DFT results

A (110) slab of NaCaP (space group F4̄3m) (19.0 Å thick film) was studied in r²SCAN, where its calculated minimum direct band gap equals 1.992 eV.

Within mBEEF, a (100) slab of BeAg₂SnS₄ (space group I4̄2m) (13.1 Å thick film) is found to have a calculated minimum direct band gap of 1.172 eV.